Computed values

Compound, Functional, Remark, Result
reaction CH2CHCHCH2* + O* → CH2CHCCH2* + OH* on the Ru(10-15) surface, harmonic transition-state theory on optB88-vdW//rev-vdW-DF2, the same calculation in rev-vdW-DF2 missed its lab check on barriers, "log10 of the forward rate constant in s⁻¹ at 200 °C, per site at unit coverages -8.1; log10 of the forward rate constant in s⁻¹ at 300 °C, per site at unit coverages -4.4; log10 of the forward rate constant in s⁻¹ at 400 °C, per site at unit coverages -1.8; log10 of the reverse reaction rate per site in s⁻¹ at unit coverages and 300 °C 2.2"
reaction Mo(N(CH3)2)3* → Mo(N(CH3)2)2* + N(CH3)2* on Mo(110), harmonic transition-state theory on RPBE//rev-vdW-DF2, -, log10 k_f(200 °C) in s⁻¹ 7.8; log10 k_f(300 °C) in s⁻¹ 8.7; log10 k_f(400 °C) in s⁻¹ 9.3; log10 of the reverse reaction rate per site in s⁻¹ at unit coverages and 300 °C 3.0